Calculated properties

[PBEsol] Zn6TiO8 [Fm-3m], +1.5% uniaxial strain along [111]: lowest optical phonon at the zone centre (negative if imaginary) = 50.43 cm⁻¹, mean electronic relative permittivity = 5.361, long-wavelength refractive index (mean over directions) = 2.315, birefringence (extraordinary less ordinary index) = 0.016
[PBEsol] VIrCo [P63/mmc, #194]: lowest optical phonon at the zone centre (negative if imaginary) = 119.4 cm⁻¹
[HSE06] rhombohedral lithium niobate [R3c, #161], biaxially strained by +1% in the (11-20) plane: lowest optical phonon at the zone centre (negative if imaginary) = 151.5 cm⁻¹
[MACE-MPA-0+D3(BJ) (machine-learned potential)] cubic strontium chloride, uniaxial strain ε = -0.8% along [110]: lowest optical phonon at the zone centre (negative if imaginary) = 133.3 cm⁻¹
[MACE-MPA-0 (machine-learned potential)] HgCd2SSe2 [P3m1, #156]: lowest optical phonon at the zone centre (negative if imaginary) = -70.47 cm⁻¹
[r²SCAN+D3(BJ)] HgB2C8N8 [P-3m1, #164], +3% biaxial (0001) strain at constant perpendicular cell length: lowest optical phonon at the zone centre (negative if imaginary) = 47.37 cm⁻¹
[r2SCAN] ferroelectric orthorhombic hafnium oxide, at 10 gigapascals: lowest optical phonon at the zone centre (negative if imaginary) = 137.3 cm⁻¹, mean lattice thermal conductivity at 300 K = 17.67 W/(m K), mean lattice thermal conductivity at 300 K with a single isotope of each element = 17.75 W/(m K) [measured: HfO2 (phase not stated) at ambient pressure: thermal conductivity = 1.1 W/(m K) (298 K)]
[r2SCAN] D022 VPt3 [I4/mmm, #139], biaxially strained by +1% in the (100) plane: lowest optical phonon at the zone centre (negative if imaginary) = 104.6 cm⁻¹
[HSE06] TiTaZn4 [P4/mmm]: lowest optical phonon at the zone centre (negative if imaginary) = 83.76 cm⁻¹
[r2SCAN] A15 V3Ir [Pm-3n, #223], uniaxial strain ε = -3% along [001]: lowest optical phonon at the zone centre (negative if imaginary) = 138.1 cm⁻¹
[r2SCAN] MgHgIn2F10 [P-1, #2]: lowest optical phonon at the zone centre (negative if imaginary) = -57.45 cm⁻¹, mean electronic relative permittivity = 2.368, long-wavelength refractive index (mean over directions) = 1.539
[HSE06] TaTiSi [I4/mmm, #139]: lowest optical phonon at the zone centre (negative if imaginary) = 102.9 cm⁻¹
[PBEsol] Ga3Al2AsSb4 [R3m], -2.4% uniaxial strain along [0001]: lowest optical phonon at the zone centre (negative if imaginary) = 32.05 cm⁻¹
[PET-OMat-S (machine-learned potential)] ordered Hf0.5Ti0.5Ge2 [Amm2, #38]: lowest optical phonon at the zone centre (negative if imaginary) = 86.32 cm⁻¹
[MACE-MPA-0 (machine-learned potential)] ordered Sn0.5Ge0.2Si0.3 [Imm2, #44], biaxially strained by -0.8% in the (100) plane: lowest optical phonon at the zone centre (negative if imaginary) = 26.83 cm⁻¹
[r2SCAN] Cu2ScAlSe4 [I-42m, #121], +1.5% biaxial (001) strain at constant perpendicular cell length: lowest optical phonon at the zone centre (negative if imaginary) = 58.62 cm⁻¹, mean electronic relative permittivity = 7.486, long-wavelength refractive index (mean over directions) = 2.736